Simulation summary

Task: estimate the hybrid DFT (HSE06) result for F on a lattice site (F_C) in diamond (carbon) (charge state -1, 2 unpaired electrons) (remark: from a small supercell, whose images affect the defect strongly).
Answer: on-site force constant of F along the softest direction 9.8 eV/Å², intermediate principal on-site spring constant k_mid of fluorine 9.8 eV/Å² and on-site IFC of F (stiffest axis) 51.3 eV/Å²

Task: estimate the hybrid DFT (HSE06) result for a F interstitial (F_i) in 3C-silicon carbide [F-43m, no. 216] (charge state -1).
Answer: F self-force constant (same in all directions) 14.8 eV/Å²

Q: What does DFT (r2SCAN) give for F substituting for P (F_P) in zinc-blende boron phosphide [F-43m, no. 216] (neutral, F relaxed off-center)?
A: The on-site force constant of F along the softest direction is 3.1 eV/Å², the intermediate principal on-site spring constant k_mid of fluorine is 3.1 eV/Å² and the on-site IFC of F (stiffest axis) is 19.1 eV/Å².